DFT results

compound	space group	case	method	remark	result
lone Mn adatom at a square-microfaceted A step on Pd(111)	-	-	transition-state theory on r2SCAN+rVV10 with PBEsol's prefactor	this method missed its lab check on barriers; the slab's magnetism may be an artefact; the prefactor is assumed, and may be tenfold off	kex,down per path (T = 25 °C) 1.4e+07 s⁻¹; kex,down per path (T = 100 °C) 1.6e+08 s⁻¹; kex,down per path (T = 250 °C) 2.5e+09 s⁻¹; kex,down per path (T = 400 °C) 1.1e+10 s⁻¹
transition state of the gas-phase oxidative addition Ir(hfac)(CO)2 + HI → IrH(hfac)I(CO)2	-	singlet path; hfac: hexafluoroacetylacetonate	ωB97X-D3(BJ)	-	r(I–H) for the bond being broken 1.88 angstrom; MBO(I–H) for the breaking bond 0.55; interatomic distance R(Ir-I) of the incipient bond 2.93 angstrom; Mayer bond order between the bond-forming Ir and I atoms 0.43; interatomic distance R(Ir-H) of the incipient bond 1.68 angstrom; Mayer bond order between the bond-forming Ir and H atoms 0.45
aqueous-phase hydrolysis of the Si-Ge linkage by water in the Si(GeH₃)(OH)F-GeH₃ cluster representing SiGe	-	3 further explicit waters, in pure water, associative path	r2SCAN-D4/SMD//B3LYP-D4	this method missed its lab check	Gibbs free energy of the reactant complex relative to the separated reactants at 25 °C 6.6 kJ/mol; Gibbs free energy of the first transition state (Si-O bond formation and 2 H transfers) relative to the separated reactants at 25 °C 46.5 kJ/mol; Gibbs free energy at 25 °C of adduct intermediate Int1 referenced to the infinitely separated reactants 50.1 kJ/mol; free energy of the second transition state (Si–Ge bond breaking) relative to the isolated reactants at 25 °C 59.6 kJ/mol; G_rel of intermediate 2 after bond scission and attachment of a new group to the center (25 °C, reference: separated reactants) 32.9 kJ/mol; free energy of the third transition state (2 hydrogen transfers) relative to the isolated reactants at 25 °C 29.8 kJ/mol
alpha-Al2O3	R-3c	Nb on Al's site, charge 0, spin 1, about C3 symmetry, nucleus: Al with 6 O at 1.84 to 2.00 Å, 3.49 Å from the atom with the most spin, mean of 3 alike	DD-PBE0 on HSE06 geometries	-	e²qQ/h of ²⁷Al -5.04 MHz; Voronoi atomic spin population ρ 0.004 electrons
c-boron nitride	-	carbon–hydrogen defect pair (C_{N}–Hᵢ), charge -1, spin 1/2, about Cs symmetry, nucleus: N with 4 B at 1.55 to 1.56 Å, 3.61 Å from the atom with the most spin, mean of 2 alike	PBEsol on HSE06 geometries	this charge is never the stable one	isotropic ¹⁴N hfcc 18.0 MHz; nitrogen-14 anisotropic hyperfine parameter (A∥ − a)/2 0.34 MHz; ¹⁴N quadrupole coupling constant e²qQ/h -0.22 MHz; Voronoi atomic spin population ρ 0.011 electrons
V_Si with 3 H atoms added, near the interface of Si₄O₅N₂ on Si(001)	-	1.0 Å into the Si from interface 1	r2SCAN	one site in one model; this method missed its lab check	O-H bond length, charge state +1 0.979 angstrom; oxygen–hydrogen harmonic stretching wavenumber, charge state +1 3391 1/cm; anharmonic O-H stretch wavenumber, charge state +1 3079 1/cm; harmonic ν̃(O–D) for defect charge +1 2469 1/cm; anharmonic O–D stretching-mode wavenumber (q = +1) 2305 1/cm
Ba-Nb co-doped Pbcn Hf₀.₅Zr₀.₅O₂ (6.25 cat.% Ba, 12.5 cat.% Nb)	-	stress-free, one quasi-random Hf13Zr13Nb4Ba2O64 cell	r2SCAN+rVV10	-	effective coordination number of Nb 5.5; average length of bonds to Nb 1.985 angstrom; effective coordination number of Hf 5.9; average length of bonds to Hf 2.097 angstrom; effective coordination number of Zr 5.7; average length of bonds to Zr 2.092 angstrom
molybdenum mononitride	Pnma	indium replacing molybdenum (In_{Mo}), rich limits set by the pure elements or spontaneous vacancies, ignoring other compounds	optB86b-vdW on r2SCAN geometries	not checked against measurements; the perfect host can distort, which makes this less sure	heat of solution of bulk indium at the Mo-rich limit 3.43 eV; heat of solution of bulk indium at the N-rich limit 2.35 eV
monoclinic hafnium dioxide	-	lanthanum–copper defect pair (La_{Hf}–Cuᵢ), net spin 0 μB at charge 0 and 1 μB at charge -1, in a metastable form at charge 0	DD-r2SCAN	one charge is never the lowest (negative U)	E(0/-1) - E_VBM 5.69 eV; E_CBM - E(0/-1) 0.89 eV
amorphous In-Ga-O with In:Ga = 2:1	-	O atom (neighbours Ga at 1.91 Å (which has 4 O), Ga at 1.98 Å (5 O), In at 2.27 Å (6 O), In at 2.40 Å (3 O); 2.51 Å from the defect) at an O vacancy with one H 2.6 Å away (charge -1; as H on metal; the missing O was bonded to 2 In and 1 Ga; the metals nearest to the vacant site are In at 1.4 Å, In at 1.9 Å, Ga at 2.2 Å, In at 3.4 Å and In at 3.4 Å)	LAK on r2SCAN geometries	such values missed their lab check; a learned potential made the glass; metals trap two of the electrons, and in HSE06 such forms are almost never as stable as charge +1	C_Q (e²qQ/h) of ¹⁷O -4.26 MHz; ηQ 0.58
the aqueous oxidation of the Si-Si bond of SiH(OH)-SiH2 in the ring SiH(OH)(SiH2)5 (a cluster model of amorphous silicon) by HO2⁻	-	3 further explicit waters, etchant at 1 mol/L, multistep oxidation	LC-ωPBE-D3(BJ)/SMD//B3LYP-D4	this method missed its lab check	Gibbs free energy barrier at 25 °C (largest rise from the reactants or any preceding minimum) 54.0 kJ/mol; common logarithm of the transition-state theory (TST) rate per bond per second in 1 molar etchant at 25 °C 3.3
beta-gallia	C2/m	iron–sulfur defect pair (Fe_{Ga}–S_{O}), in its lowest form at each charge	HSE06	the supercell may bias an open shell's anisotropy; not checked against measurements	lowest principal value of the force dipole tensor at defect charge q = +2, Fermi level at the top of the valence band (positive when it dilates the crystal) 4.8 eV; intermediate principal component of the defect elastic dipole in charge state +2, Fermi energy at the valence-band maximum, positive for a defect that expands the host 18.0 eV; highest principal component of the elastic dipole tensor, P_max (charge state +2, Fermi level at the valence band maximum, positive for expansion of the host) 21.7 eV
Ruddlesden-Popper Sr₂TiO₄ with 1 Sr replaced by Ca per 4 formula units	-	stress-free, space group Cm, the ideal Ruddlesden-Popper cell's axes a ≤ b	LDA	the same calculation in r2SCAN+rVV10 missed its lab check; the cell is polar, so this may be a frozen ferroelectric's response	relative weight of the soft mode in the phonon part of the permittivity (E ∥ a) 0.35
solid Os(C5Me5)(C10H11) (C10H11 has SMILES [CH2-]C(C)=Cc1ccccc1)	-	molecular crystal, space group P21/c, 4 formula units per primitive cell, hypothetical packing copied from the Ru analogue	rev-vdW-DF2	this method missed its lab check on differences between like compounds; this functional's sublimation energies depend on the pseudopotentials	ΔE_sub (static, no vibrations) 121.1 kJ/mol; approximate solid-to-gas enthalpy change at 298 K (static energy change − 2RT) 116.1 kJ/mol; cohesive energy of the crystal relative to unrelaxed molecules 123.6 kJ/mol; energy change on relaxing an isolated molecule from its crystal geometry -2.5 kJ/mol
initially bare rutile SnO2(110), after replacing 7.0 O per nm² by S	-	1.29 nm² cell	r2SCAN+rVV10	sensitive to the slab's thickness	E_vac(modified) − E_vac(unmodified), each relative to the potential deep in the slab -0.53 eV
amorphous In-Ga oxide (In:Ga = 3:1)	-	In atom (bonded to 6 O; 3.91 Å from the defect) at interstitial H (charge -1; as H on metal; nearest metals In at 1.8 Å, In at 2.3 Å, Ga at 2.4 Å, Ga at 2.6 Å and Ga at 2.9 Å)	LAK on r2SCAN geometries	such values missed their lab check, which had only other elements; a learned potential made the glass; it may ionize in a larger cell; usually not the lowest form at this charge; the sign means little, as η is near 1	C_Q(¹¹⁵In) 170 MHz
hafnium monocarbide	Fm3̄m	solute Cd atoms, rich limits set by the pure elements or spontaneous vacancies, ignoring other compounds	optB86b-vdW on r2SCAN geometries	the same calculation in r2SCAN missed its lab check	activation energy for C-vacancy-mediated diffusion at equilibrium under Hf-rich conditions, referenced to the most stable site 3.64 eV; equilibrium Ea for C-vacancy-assisted diffusion from the ground-state site, C-rich 5.81 eV
amorphous SiO₂ slab bearing 4.1 OH per square nanometer of surface	-	band of the Si-O stretch of O bonded to Ru and Si (one mode per cell) at the reacting site before the step O-H* + O-Ru(C5H5)* → (O)2Ru* + CpH (earlier: RuCp2 binds at O-H and loses Cp as CpH), 1.5 nm² cell	rev-vdW-DF2	such values missed their lab check in r2SCAN+rVV10; one small patch, and a learned potential made the glass	harmonic normal-mode frequency 1054 1/cm
H₃PO₄-mediated Hf–O bond scission in the HfO₂ model cluster Hf(OH)F₂-OHf(OH)₃ in water	-	3 further explicit waters, etchant at 1 mol/L, a second alternative to the lowest path found, a path on which the metal first binds the new group	ωB97M-V/C-PCM//B3LYP-D4	this method missed its lab check; rough, as a constrained structure stands in for a saddle; the metal has fewer neighbors than in many solids, so may react far more easily than its film; the metal may hold too few waters; ωB97M-V's barriers on metals are below measured ones; forms with a further bridge, which can be much lower, were left out	Gibbs free energy barrier at 25 °C (largest rise from the reactants or any preceding minimum) 94.3 kJ/mol
anatase-based superlattice with TiO₂ and SiO₂ layers parallel to the (100) plane	-	2 and 1 cation planes in turn, stress-free, space group P1, the ideal anatase cell's axes, single domain at 0 K and fixed strain	PBEsol	the same calculation in r2SCAN+rVV10 missed its lab check	isotropic average of the static dielectric tensor 29.2; static permittivity ε⊥ perpendicular to the layers 29.1; static relative permittivity along the a axis 29.1; static permittivity εb 36.0; static dielectric tensor component εcc 22.4
amorphous indium gallium zinc oxide with an atomic ratio of In:Ga:Zn = 1:3:2	-	O atom (bonded to 1 In, 2 Ga and 1 Zn; 3.97 Å from the defect) at interstitial H (charge -1; as a hydroxyl; nearest metals Zn at 2.4 Å, Ga at 2.4 Å, In at 2.7 Å, Zn at 2.8 Å and Zn at 2.8 Å)	LAK on r2SCAN geometries	such values missed their lab check; a learned potential made the glass; metals trap two of the electrons, and in HSE06 such forms are almost never as stable as charge +1	C_Q (e²qQ/h) of ¹⁷O -1.93 MHz
wet-etch step in which F⁻(aq) cleaves the Si-Si bond of SiF₃-Si(SiH₃)(GeH₃)₂ (cluster model of SiGe)	-	3 further explicit waters, etchant at 1 mol/L, associative path	ωB97M-V/C-PCM//B3LYP-D4	this method missed its lab check; in ωB97M-V/SMD it lies below a neighboring minimum, so is no barrier from that side	ΔG(TS4) vs. separated reactants (H transfer, 25 °C) -8.4 kJ/mol
clean (110) surface of InP	-	reaction AsH3(g) → AsH2* + H* (dissociative adsorption; AsH2 goes to the In atom and H to the P atom) at two top atoms that face each other across a trough (bare In and bare P), 1.47 nm² cell	HSE06-D3(BJ)//r2SCAN+rVV10	not checked against measurements	energy change on reactant adsorption (adsorbed minus separated) -0.80 eV; product energy relative to the isolated reactants -0.90 eV
TiAl	P4/mmm	free-standing 1.16 nm thick (111) film, indices of the four-atom cell, 5 atomic layers	r2SCAN	magnetic here, unlike the bulk, perhaps spuriously	N(EF) 0.481 states/(eV atom)
zinc blende AlN with Be on 25% of the cation sites and Ti on 25% of the cation sites	-	stress-free, one quasi-random Al24Be12Ti12N48 cell	PBEsol	not checked against measurements	a lattice parameter 4.338 angstrom
CO_ad → Cad + O_ad on the (100) surface of Rh	-	-	RPBE//rev-vdW-DF2	-	activation energy from the adsorbed reactant 2.31 eV; TS energy vs. gas-phase reactant 0.64 eV
gas-phase dissociative electron attachment e⁻ + Mn(OH)(hfac) → Mn(hfac) + OH⁻	-	hfac: hexafluoroacetylacetonato	ωB97M-V//ωB97X-D3(BJ)	not checked against measurements	thermodynamic threshold (T = 0 K) 2.68 eV
zircon-type hafnium orthosilicate	-	boron–titanium defect pair (B_{Si}–Ti_{Hf}), in its lowest form at each charge	HSE06	not checked against measurements	hydrostatic strain-induced shift in formation energy for charge state q = -1 at ΔV/V = -1.5%, with EF at the valence band maximum -261 meV; hydrostatic strain-induced shift in formation energy for charge state q = -1 at ΔV/V = +1.5%, with EF at the valence band maximum 229 meV; strain-induced shift in formation energy under -2% in-plane biaxial strain on (001), q = -1, EF = E_VBM -555 meV; strain-induced shift in formation energy under +2% in-plane biaxial strain on (001), q = -1, EF = E_VBM 346 meV; strain-induced shift in formation energy for the lowest-energy defect orientation, uniaxial stress along [100], -1% strain, q = -1, EF = E_VBM -124 meV; strain-induced shift in formation energy for the lowest-energy defect orientation, uniaxial stress along [100], +1% strain, q = -1, EF = E_VBM 97 meV
gas-phase oxygen transfer Ir(Me-amd)(CO) + N2O → IrO(Me-amd)(CO) + N2	-	Me-amd: N,N'-dimethylacetamidinate	PBE0-D3(BJ)//ωB97X-D3(BJ)	the same calculation in ωB97M-V missed its lab check on activation energies; strong spin-orbit coupling is left out; a far lower saddle may exist	enthalpy of activation at 298 K (triplet pathway, from separated reactants) 48.9 kJ/mol
O_i point defect near the interface of a-HfO₂ on a-InGa₃Zn₂O₈	-	0.1 Å into the amorphous HfO2 from interface 2, bonded to 1 Hf + 2 O at charge +2, bonded to 2 Hf + 1 In at charge -2	HSE06	one site in one model	total spin moment in charge state -2 0.00 μB; nearest-neighbor distance of the O atom, to Hf, charge state -2 2.071 angstrom; intrinsic atomic orbital charge, O atom, q = -2 -0.80 e
reaction AlH2(N(CH3)2)* → AlH2* + N(CH3)2* on Al-terminated D023-ZrAl3(110)	-	-	rev-vdW-DF2	this method missed its lab check	activation energy from the adsorbed reactant 0.79 eV; TS energy vs. gas-phase reactant -1.72 eV
missing nitrogen atom with 2 added hydrogen atoms near the Si(001)/Si₂N₂O interface	-	0.2 Å into the Si from interface 1	HSE06	one site in one model; the passivant doesn't stay bonded at the defect; this method missed its lab check	ε(+1/0) − E_VBM, Si 0.90 eV